Task: estimate the DFT-PBEsol result for CaSrPBr (R3m).
Answer: lowest zone-center optical phonon frequency (negative if imaginary) 73.55 cm^-1, mean electronic dielectric constant ε_∞ 5.802, average lattice thermal conductivity at 300 K 1.713 W/m-K, κ_L perpendicular to c at 300 K 1.973 W/m-K, κ_ph ∥ c at 300 K 1.193 W/m-K and isotopically pure lattice thermal conductivity κ_pure at 300 K, averaged over x, y and z 1.723 W/m-K

Task: estimate the PET-MAD-S 1.6 (machine-learned potential) result for Zr2Cu (C2/m).
Answer: lowest zone-center optical phonon frequency (negative if imaginary) 84.75 cm^-1

Q: What does PET-OMat-S (machine-learned potential) give for Mo2Cr3Fe (R-3m) (at 4 GPa)?
A: The lowest zone-center optical phonon frequency (negative if imaginary) is 137.3 cm^-1.

Task: estimate the DFT-PBEsol result for SnCdLi2Br6 (R3) (biaxially strained by -1.5% in the (10-10) plane).
Answer: lowest zone-center optical phonon frequency (negative if imaginary) 51.64 cm^-1

Task: estimate the Tersoff (force field) result for ZnO (P3m1) (+1.2% biaxial strain in the (0001) plane).
Answer: lowest zone-center optical phonon frequency (negative if imaginary) 87.00 cm^-1

Task: estimate the DFT-r2SCAN result for In3AuBa (I4mm) ((110)-plane biaxial strain: +2%, cell clamped out of plane).
Answer: lowest zone-center optical phonon frequency (negative if imaginary) 42.36 cm^-1

Task: estimate the DFT-PBEsol result for Ga2In3AsSb4 (R3m) ([0001] axis strained by -2.25%, remaining dimensions unchanged).
Answer: lowest zone-center optical phonon frequency (negative if imaginary) 24.52 cm^-1

Q: What does DFT-r2SCAN give for Cu2PtMn (I4/mmm) (ε_[110] = +4.5%, uniaxial)?
A: The lowest zone-center optical phonon frequency (negative if imaginary) is 144.9 cm^-1.

Q: What does r2SCAN+D4 give for InAlO2 (I4mm) (ε_[110] = +1%, uniaxial)?
A: The lowest zone-center optical phonon frequency (negative if imaginary) is 206.1 cm^-1, the mean electronic dielectric constant ε_∞ is 4.437 and the direction-averaged n(0) is 2.106.

Task: estimate the GFN1-xTB (tight binding) result for Al4PAs2Sb (I-42m) ([100] axis strained by +3%, remaining dimensions unchanged).
Answer: lowest zone-center optical phonon frequency (negative if imaginary) 53.41 cm^-1

Task: estimate the DFT-r2SCAN result for strontium hexafluoroplumbate (P312).
Answer: lowest zone-center optical phonon frequency (negative if imaginary) 48.91 cm^-1, mean electronic dielectric constant ε_∞ 2.131, direction-averaged n(0) 1.460 and n_e − n_o 0.030

Q: What does DFT-HSE06 give for CaCuO2 (P4/mmm) (+1% uniaxial strain along [100])?
A: The lowest zone-center optical phonon frequency (negative if imaginary) is 157.8 cm^-1.